Calculated properties

Calculations on the 96 O atoms in amorphous InGaZnO4 (defect-free, quenched sample 8) with r²SCAN (remark: not checked against measurements; a learned potential made the glass) yield a site-averaged initial-state O 1s core-electron binding energy (CEBE) shift in the 1 In + 1 Ga + 1 Zn coordination environment (10 sites, zero at the mean of all O) of -0.12 eV, a site-averaged initial-state O 1s core-electron binding energy (CEBE) shift in the 1 In + 1 Ga + 2 Zn coordination environment (7 sites, zero at the mean of all O) of 0.17 eV and an initial-state O 1s BE shift vs. the overall O mean, averaged over the 4 atoms with 1 In and 3 Zn nearest neighbors of -0.11 eV.
Calculations on the model's 3 O atoms bonded to one Al and one Si in the amorphous Al2O3 in a stack of all-amorphous Al2O3-on-Si3N4 stack with PBEsol on HSE06 geometries (remark: atoms' shifts narrowly missed their lab check; one small model of the interface) yield a mean initial-state O 1s binding energy shift relative to the average in the amorphous Al2O3 interior of -0.88 eV, a min. initial-state O 1s CLS (vs. a-Al2O3 interior average) of -0.94 eV and an O 1s ΔBE_max (initial state, vs. a-Al2O3 interior mean) of -0.83 eV.
Calculations on the 11 non-hydroxyl O atoms (those within 4 Å of the defect) at interstitial H (charge -1; as a hydroxyl; nearest metals In at 2.6 Å, In at 2.7 Å, In at 2.8 Å, In at 2.9 Å and In at 2.9 Å) in amorphous In-Zn oxide (In:Zn = 5:1) with r²SCAN (remark: not checked against measurements; a learned potential made the glass; it may ionize in a larger cell; metals trap two of the electrons, and in HSE06 such forms are almost never as stable as charge +1; includes a lasting rearrangement of the glass; without the cell's charged background, about 0.2 eV higher per unit of positive charge) yield a mean initial-state ΔEB(O 1s) relative to the same atoms with no defect of -0.06 eV.
Calculations on the 13 O atoms (those within 4 Å of the defect) at an O vacancy (charge 0; the missing O was bonded to 1 In, 1 Ga and 2 Zn; nearest metals Ga at 1.7 Å, Zn at 1.8 Å, Zn at 1.9 Å, In at 2.6 Å and Ga at 3.3 Å) in amorphous mixed oxide of indium, gallium and zinc in the atomic proportions 3:1:2 with r²SCAN (remark: not checked against measurements; a learned potential made the glass) yield a mean initial-state ΔEB(O 1s) relative to the same atoms with no defect of 0.06 eV.
Calculations on the 15 O atoms (those within 4 Å of the defect) at an O vacancy holding one H (charge -1; as H on metal; the missing O was bonded to 1 In and 2 Ga; nearest metals Ga at 1.5 Å, In at 1.6 Å, Ga at 2.3 Å, Ga at 3.3 Å and Zn at 3.6 Å) in amorphous mixed oxide of indium, gallium and zinc in the atomic proportions 1:4:1 with r²SCAN (remark: not checked against measurements; a learned potential made the glass; metals trap two of the electrons, and in HSE06 such forms are almost never as stable as charge +1; without the cell's charged background, about 0.2 eV higher per unit of positive charge) yield a mean initial-state ΔEB(O 1s) relative to the same atoms with no defect of -0.13 eV.
With r²SCAN, we obtain for the 15 non-hydroxyl O atoms (those within 4 Å of the defect) at interstitial H (charge +1; as a hydroxyl; nearest metals In at 2.4 Å, In at 2.5 Å, In at 2.6 Å, Ga at 3.1 Å and In at 3.1 Å) in amorphous In-Ga-Zn oxide (In:Ga:Zn = 3:1:1) (remark: not checked against measurements; a learned potential made the glass; without the cell's charged background, about 0.2 eV higher per unit of positive charge) a mean initial-state ΔEB(O 1s) relative to the same atoms with no defect of 0.10 eV.
With r²SCAN, we obtain for the 12 O atoms (those within 4 Å of the defect) at an O vacancy (charge 0; the missing O was bonded to 2 In and 2 Zn; nearest metals In at 1.8 Å, In at 2.2 Å, Zn at 2.4 Å, Zn at 3.0 Å and Zn at 3.4 Å) in amorphous In-Ga-Zn oxide (In:Ga:Zn = 1:1:4) (remark: not checked against measurements; a learned potential made the glass; it may ionize in a larger cell) a mean initial-state ΔEB(O 1s) relative to the same atoms with no defect of 0.08 eV.
With r²SCAN, we obtain for the 10 O atoms (those within 4 Å of the defect) at an O vacancy (charge +2; the missing O was bonded to 4 In; nearest metals In at 2.1 Å, In at 2.2 Å, In at 2.9 Å, In at 3.0 Å and In at 3.9 Å) in amorphous In2O3 (remark: not checked against measurements; a learned potential made the glass; without the cell's charged background, about 0.2 eV higher per unit of positive charge) a mean initial-state ΔEB(O 1s) relative to the same atoms with no defect of 0.17 eV.
With r²SCAN, we obtain for the 12 O atoms (those within 4 Å of the defect) at an O vacancy holding one H (charge +1; as H on metal; the missing O was bonded to 2 In and 2 Ga; nearest metals Ga at 1.8 Å, Ga at 2.0 Å, In at 2.3 Å, In at 2.4 Å and Ga at 3.4 Å) in amorphous mixed oxide of indium, gallium and zinc in the atomic proportions 4:1:1 (remark: not checked against measurements; a learned potential made the glass; without the cell's charged background, about 0.2 eV higher per unit of positive charge) a mean initial-state ΔEB(O 1s) relative to the same atoms with no defect of 0.23 eV.
Calculations on the 11 O atoms (those within 4 Å of the defect) at an O vacancy (charge +2; the missing O was bonded to 3 In; nearest metals In at 1.9 Å, In at 2.2 Å, In at 2.6 Å, In at 3.5 Å and In at 3.7 Å) in amorphous In-Ga-Zn oxide (In:Ga:Zn = 10:1:1) with r²SCAN (remark: not checked against measurements; a learned potential made the glass; the structure isn't a minimum in HSE06; includes a lasting rearrangement of the glass; without the cell's charged background, about 0.2 eV higher per unit of positive charge) yield a mean initial-state ΔEB(O 1s) relative to the same atoms with no defect of 0.14 eV.
Calculations on the 14 O atoms (those within 4 Å of the defect) at interstitial H (charge -1; as H on metal; nearest metals Ga at 1.5 Å, Ga at 2.9 Å, Ga at 2.9 Å, Ga at 3.0 Å and Ga at 3.3 Å) in a-Ga2O3 with r²SCAN (remark: not checked against measurements; a learned potential made the glass; usually not the lowest form at this charge; without the cell's charged background, about 0.2 eV higher per unit of positive charge) yield a mean initial-state ΔEB(O 1s) relative to the same atoms with no defect of -0.21 eV.
Calculations on the 21 O atoms (those within 4 Å of the defect) at an O vacancy holding one H (charge -1; as H on metal; the missing O was bonded to 1 Ga and 2 Zn; nearest metals In at 1.6 Å, In at 1.8 Å, Zn at 1.9 Å, Zn at 3.5 Å and In at 3.6 Å) in amorphous mixed oxide of indium, gallium and zinc in the atomic proportions 5:1:3 with r²SCAN (remark: not checked against measurements; a learned potential made the glass; it may ionize in a larger cell; metals trap two of the electrons, and in HSE06 such forms are almost never as stable as charge +1; without the cell's charged background, about 0.2 eV higher per unit of positive charge) yield a mean initial-state ΔEB(O 1s) relative to the same atoms with no defect of -0.12 eV.